Computed values

compound, system, functional, remark, smallest pseudocubic lattice constant [Å], intermediate pseudocubic lattice parameter [Å], maximum pseudocubic lattice parameter [Å]
m-phase Hf0.5Zr0.5O2 (P21/c) containing scandium at 9.38% and phosphorus at 9.38% of all cations, "stress-free, one quasi-random Hf13Zr13Sc3P3O64 cell", HSE06, not checked against measurements, 5.131, 5.219, 5.377
polar orthorhombic (Pca21) ZrO2, "clamped to the polar phase's (101) plane at -2% biaxial strain, in its own lowest orientation", PBEsol, not checked against measurements, 4.950, 5.064, 5.257
antipolar orthorhombic (Pbca) HfO2 with Al on 6.25% of the cation sites and P on 6.25% of the cation sites, "stress-free, one quasi-random Hf28Al2P2O64 cell", r2SCAN+rVV10, not checked against measurements, 4.998, 5.056, 5.152
Hf0.5Zr0.5O2 (Pca2₁), "clamped to the polar phase's (011) plane at -2% biaxial strain, in its own lowest orientation, one quasi-random Hf16Zr16O64 cell", LDA, not checked against measurements, 5.006, 5.007, 5.094
"vacancy-compensated La-doped ZrO2 in the antipolar Pbca structure, 6.25% La on cation sites, 1.56% V_O on O sites", "clamped to the polar phase's (001) plane at +3% biaxial strain, in its own lowest orientation, one quasi-random Zr30La2O63 cell", LDA, not checked against measurements, 4.889, 5.193, 5.396
tetragonal P42/nmc HfO2 co-doped with Al on 6.25% of cation sites and H on 3.12% of anion sites, "stress-free, one quasi-random Hf30Al2O62H2 cell", PBEsol, not checked against measurements, 5.023, 5.035, 5.170
non-polar orthorhombic (Pbcn) HfO2 with N on 3.12% of the anion sites and H on 3.12% of the anion sites, "stress-free, Hf32O60N2H2 cell", r2SCAN, not checked against measurements, 4.913, 5.226, 5.739
"orthorhombic (oIII, Pca2_1) ZrO2 with 3.12% of its oxygen sites left vacant without charge compensation", "clamped to the polar phase's (111) plane at -2% biaxial strain, in its own lowest orientation, Zr32O62 cell", PBEsol, not checked against measurements, 5.015, 5.016, 5.204
tetragonal P42/nmc HfO2 co-doped with Y on 3.12% of cation sites and H on 1.56% of anion sites, "stress-free, one quasi-random Hf31YO63H cell", LDA, not checked against measurements, 5.010, 5.010, 5.103
"Pca2₁ HfO2 with 6.25% Sr on cation sites, compensated by vacancies on 3.12% of O sites", "clamped to the polar phase's (111) plane at +2% biaxial strain, in its own lowest orientation, one quasi-random Hf30Sr2O62 cell", r2SCAN+rVV10, not checked against measurements; the best-oriented polar phase is strongly distorted, 5.067, 5.135, 5.255
charge-compensated La-doped tetragonal Hf0.75Zr0.25O2 (P42/nmc) with La on 6.25% of cation sites and vacancies on 1.56% of O sites, "stress-free, one quasi-random Hf23Zr7La2O63 cell", LDA, "not checked against measurements; the tetragonal cell is distorted, and is tetragonal only on average", 5.064, 5.065, 5.124
"Pca2₁ HfO2 with 6.25% In on cation sites, compensated by vacancies on 1.56% of O sites", "clamped to the polar phase's (111) plane at +2% biaxial strain, in its own lowest orientation, one quasi-random Hf30In2O63 cell", r2SCAN, not checked against measurements, 5.081, 5.102, 5.304
antipolar o-HfO2 (Pbca) containing 12.5% Gd and 6.25% Si on a cation basis plus compensating V_O on 3.12% of the O sublattice, "stress-free, one quasi-random Hf26Gd4Si2O62 cell", r2SCAN+rVV10, not checked against measurements, 5.035, 5.064, 5.272
monoclinic (P21/c) ZrO2 with Sr on 6.25% of the cation sites and Ta on 12.5% of the cation sites, "stress-free, one quasi-random Zr26Ta4Sr2O64 cell", r2SCAN, not checked against measurements, 5.170, 5.235, 5.328
polar orthorhombic (Pca21) Hf0.5Zr0.5O2 with Ti on 12.5% of the cation sites, "clamped to the polar phase's (111) plane at 0% biaxial strain, in its own lowest orientation, one quasi-random Hf14Zr14Ti4O64 cell", LDA, not checked against measurements, 4.950, 4.983, 5.174
"vacancy-compensated Tm-doped HfO2 in the antipolar Pbca structure, 6.25% Tm on cation sites, 1.56% V_O on O sites", "stress-free, one quasi-random Hf30Tm2O63 cell", PBEsol, not checked against measurements, 5.019, 5.063, 5.230
"antipolar ZrO2 (orthorhombic, Pbca, No. 61) with site occupancies of 6.25% Ta (cation) and 3.12% N (anion)", "stress-free, one quasi-random Zr30Ta2O62N2 cell", LDA, not checked against measurements, 4.979, 5.028, 5.201
"vacancy-compensated Cr-doped HfO2 in the antipolar Pbca structure, 12.5% Cr on cation sites, 3.12% V_O on O sites", "stress-free, one quasi-random Hf28Cr4O62 cell", r2SCAN+rVV10, not checked against measurements, 4.988, 5.013, 5.174
"P42/nmc Hf0.5Zr0.5O2 containing 6.25 cation% La, compensating O vacancies on 1.56% and further uncompensated O vacancies on 1.56% of the O sites", "stress-free, one quasi-random Hf15Zr15La2O62 cell", PBEsol, "not checked against measurements; the tetragonal cell is distorted, and is tetragonal only on average", 5.095, 5.103, 5.180
tetragonal P42/nmc Hf0.5Zr0.5O2 co-doped with La on 12.5% of cation sites and F on 6.25% of anion sites, "stress-free, one quasi-random Hf14Zr14La4O60F4 cell", HSE06, "not checked against measurements; the tetragonal cell is distorted, and is tetragonal only on average", 5.203, 5.213, 5.236
"Hf0.5Zr0.5O2 (polar orthorhombic, No. 29) doped with La and Ta on 6.25% and 6.25% of the cation sites respectively", "clamped to the polar phase's (001) plane at -2% biaxial strain, in its own lowest orientation, one quasi-random Hf14Zr14La2Ta2O64 cell", r2SCAN+rVV10, not checked against measurements, 4.977, 5.167, 5.294
"vacancy-compensated Be-doped HfO2 in the antipolar Pbca structure, 3.12% Be on cation sites, 1.56% V_O on O sites", "clamped to the polar phase's (111) plane at 0% biaxial strain, in its own lowest orientation, one quasi-random Hf31BeO63 cell", LDA, not checked against measurements, 4.971, 4.987, 5.180
non-polar orthorhombic HfO2 (space group Pbcn) co-doped with 3.12 cat.% La and 3.12 cat.% V, "stress-free, one quasi-random Hf30LaVO64 cell", PBEsol, not checked against measurements, 4.923, 5.192, 5.702
monoclinic (P21/c) ZrO2 with Ca on 6.25% of the cation sites and Nb on 12.5% of the cation sites, "stress-free, one quasi-random Zr26Nb4Ca2O64 cell", r2SCAN, not checked against measurements, 5.148, 5.224, 5.316
"vacancy-compensated In-doped ZrO2 in the antipolar Pbca structure, 6.25% In on cation sites, 1.56% V_O on O sites", "clamped to the polar phase's (001) plane at +2% biaxial strain, in its own lowest orientation, one quasi-random Zr30In2O63 cell", r2SCAN, not checked against measurements, 4.975, 5.182, 5.391
"cation-anion co-doped m-Hf0.5Zr0.5O2 (P21/c), Ta on 12.5% of cation sites, N on 6.25% of anion sites", "stress-free, one quasi-random Hf14Zr14Ta4O60N4 cell", PBEsol, not checked against measurements, 5.096, 5.167, 5.281
"Pca2₁ Hf0.5Zr0.5O2 with 3.12% Ba on cation sites, compensated by vacancies on 1.56% of O sites", "clamped to the polar phase's (001) plane at -3% biaxial strain, in its own lowest orientation, one quasi-random Zr16Hf15BaO63 cell", LDA, not checked against measurements, 4.849, 5.061, 5.274
tetragonal (P42/nmc) ZrO2 with La on 9.38% of the cation sites and V on 9.38% of the cation sites, "stress-free, one quasi-random Zr26La3V3O64 cell", LDA, "not checked against measurements; the tetragonal cell is distorted, and is tetragonal only on average", 5.082, 5.114, 5.149
"HfO2, tetragonal, S.G. P42/nmc, cation sites 6.25% La and 6.25% P", "stress-free, one quasi-random Hf28La2P2O64 cell", HSE06, "not checked against measurements; the tetragonal cell is distorted, and is tetragonal only on average", 5.114, 5.123, 5.207
"O-deficient, Ho-doped monoclinic ZrO2 (P21/c), 18.8% of cation sites holding Ho and 4.69% of O sites empty for charge neutrality", "stress-free, one quasi-random Zr26Ho6O61 cell", LDA, not checked against measurements, 5.155, 5.187, 5.282
"ZrO2 (polar orthorhombic, No. 29) doped with La and Ta on 6.25% and 6.25% of the cation sites respectively", "clamped to the polar phase's (001) plane at 0% biaxial strain, in its own lowest orientation, one quasi-random Zr28La2Ta2O64 cell", r2SCAN+rVV10, not checked against measurements, 5.097, 5.116, 5.290
polar orthorhombic (Pca21) HfO2 with Ce on 6.25% of the cation sites, "clamped to the polar phase's (001) plane at +1% biaxial strain, in its own lowest orientation, one quasi-random Hf30Ce2O64 cell", r2SCAN, not checked against measurements, 5.034, 5.109, 5.321